compound & space group & method & result \\
\hline
Sc$_6$SeS$_5$ & C2/m & phonons alone in r²SCAN, at 300 K & mean free path of electrons at 300 K in r2SCAN, with any correction for spin-orbit coupling 3.3 nm; phonon-limited resistivity at 300 K 45.01 μΩ cm \\
V$_4$W$_3$Al & Pmmm & the Boltzmann equation for a metal (on r²SCAN's electron-phonon coupling, with PBEsol's spin-orbit correction) & mean free path of electrons at 300 K in r2SCAN, with any correction for spin-orbit coupling 5.3 nm; phonon-limited resistivity at 300 K 32.19 μΩ cm; resistivity at 300 K of a square wire 8 nm wide in r2SCAN, with any correction for spin-orbit coupling 29.9 μΩ cm; Drude lifetime of the electrons at 300 K in r2SCAN, with any correction for spin-orbit coupling 14.0 fs; ratio of the highest to the lowest resistivity by direction in r2SCAN, with any correction for spin-orbit coupling 2.83; phonon-limited resistivity at 300 K along the best direction in r2SCAN, with any correction for spin-orbit coupling 20.25 μΩ cm \\